When a palladium substitutional on platinum (4-fold site) in La₂IrPt₃Si₄ (P4̄m2, No. 115) (site fraction 1/12) is calculated with TM (remark: doubtful: it includes the strain energy of another functional's geometry), the substitution energy is 0.39 eV.

When a zinc substitutional on aluminum (8-fold site) in NbRh₂Al₃ (P4/mmm, No. 123) (site fraction 1/12) is calculated with PET-MAD-S 1.6 (machine-learned potential), the substitution energy is 1.05 eV.

When Sr substituting for Cd in rock-salt CdS (Fm-3m) (1 in 16) is calculated with PBEsol, the substitution energy is -3.09 eV.

We ran LDA on P substituting for Se in a sheet of ZrSn2Se6 (1 in 24) (remark: doubtful: it includes the strain energy of another functional's geometry) and found that its substitution energy is 1.74 eV.

We ran r2SCAN on a phosphorus substitutional on selenium (next to 6 Pb) in Pb₄SnS₃Se₂ (Cm, No. 8) (site fraction 1/6) and found that its substitution energy is 1.84 eV.

When a lead substitutional on gallium (14-fold site) in YRuGa₃ (Pm3̄m, No. 221) (site fraction 1/18) is calculated with r2SCAN, the substitution energy is 0.00 eV.

We ran LDA on I substituting for S (next to 4 Cd) in Cd3ZnS2Te2 (Pm) (1 in 8) (remark: doubtful: it includes the strain energy of another functional's geometry) and found that its substitution energy is 1.23 eV.

When a calcium substitutional on barium in Ba₃GeO₅ (P4̄3m, No. 215) (site fraction 1/12) is calculated with PET-OMat-S (machine-learned potential), the substitution energy is -0.14 eV.

When a tin substitutional on gallium (14-fold site) in YRh₄CuGa₂ (P4/mmm, No. 123) (site fraction 1/8) is calculated with r2SCAN+D3(BJ), the substitution energy is -0.18 eV.

When an iron substitutional on silicon (site 1 of 2) in B₃Si (Imma, No. 74) (site fraction 1/8) is calculated with r2SCAN, the substitution energy is 2.29 eV.

We ran r2SCAN+SOC on an indium substitutional on tin in PtPd₉Sn₂ (P4/mmm, No. 123) (site fraction 1/4) (remark: doubtful: it includes the strain energy of another functional's geometry) and found that its substitution energy is -0.08 eV.

We ran LDA on Re substituting for W (next to 1 S and 5 Se) in TaW3S3Se5 (P1) (1 in 6) (remark: doubtful: it includes the strain energy of another functional's geometry) and found that its substitution energy is 0.84 eV.

When a lead substitutional on indium in InGaS₃ (P6₁, No. 169) (site fraction 1/6) is calculated with PBEsol, the substitution energy is 1.31 eV.

We ran HSE06 on an yttrium substitutional on gold in L12 AuCu₃ (site fraction 1/8) (remark: doubtful) and found that its substitution energy is 0.30 eV.

We ran HSE06+D3(BJ) on a lithium substitutional on tin (site 1 of 7) in CdSn₇O₈ (P4mm, No. 99) (site fraction 1/14) and found that its substitution energy is -1.03 eV.

We ran PBEsol on a carbon substitutional on phosphorus (site 1 of 6) in InAlP₂ (Pm, No. 6) (site fraction 1/12) and found that its substitution energy is 3.05 eV.

We ran PBEsol on a titanium substitutional on molybdenum in TaMoAs₂ (P3̄m1, No. 164) (site fraction 1/9) and found that its substitution energy is -1.71 eV.

When a tin substitutional on gallium in wurtzite gallium phosphide (site fraction 1/18) is calculated with r2SCAN, the substitution energy is 2.13 eV.

When a lead substitutional on gallium (next to 12 Ga) in HfGa₇ (Fm3̄m, No. 225) (site fraction 1/28) is calculated with r2SCAN, the substitution energy is 0.66 eV.

When an arsenic substitutional on nitrogen (6-fold site) in SrHf₃N₄ (P6₃/mmc, No. 194) (site fraction 1/24) is calculated with r2SCAN+rVV10 (remark: doubtful: it includes the strain energy of another functional's geometry), the substitution energy is 4.36 eV.

When an osmium substitutional on ruthenium in RuSn₂ (I4/mcm, No. 140) (site fraction 1/8) is calculated with AM05, the substitution energy is 0.81 eV.

We ran PET-OMat-S (machine-learned potential) on an indium substitutional on hafnium in a sheet of HfSHBr (site fraction 1/9) and found that its substitution energy is 4.18 eV.

We ran LDA on a selenium substitutional on phosphorus in UPTe (I4/mmm, No. 139) (site fraction 1/10) (remark: doubtful: it includes the strain energy of another functional's geometry) and found that its substitution energy is -0.02 eV.

We ran r2SCAN on a hafnium substitutional on neptunium in neptunium nitride (NpN) (Fm3̄m, No. 225) (site fraction 1/16) (remark: doubtful) and found that its substitution energy is -0.77 eV.